With r²SCAN, we obtain for an In atom (with a share of the trapped electrons; neighbours O at 2.11, 2.22, 2.35 and 2.47 Å; nearest metal In at 2.85 Å; 1.99 Å from the defect) at an O vacancy holding one H (charge -1; as H on metal; the missing O was bonded to 3 In; nearest metals In at 1.9 Å, In at 2.0 Å, In at 2.7 Å, Zn at 3.0 Å and Zn at 3.1 Å) in amorphous indium-zinc oxide (2:1 In:Zn) (remark: such values missed their lab check, which had only other elements; a learned potential made the glass; it may ionize in a larger cell; metals trap two of the electrons, and in HSE06 such forms are almost never as stable as charge +1) a ¹¹⁵In nuclear quadrupole coupling constant (C_Q) of -276 MHz and an asymmetry parameter of the nuclear quadrupole interaction of 0.82.

Calculations on an In atom (bonded to 6 O; 2.46 Å from the defect) at an O vacancy holding two H (charge +2; as one H on metal and a hydroxyl; the missing O was bonded to 1 In and 2 Ga; nearest metals Ga at 2.0 Å, Ga at 2.1 Å, In at 2.4 Å, In at 3.0 Å and Ga at 3.7 Å) in amorphous indium-gallium oxide (2:1 In:Ga) with HSE06 on r2SCAN geometries (remark: such values missed their lab check, which had only other elements; a learned potential made the glass) yield a ¹¹⁵In nuclear quadrupole coupling constant (C_Q) of -234 MHz.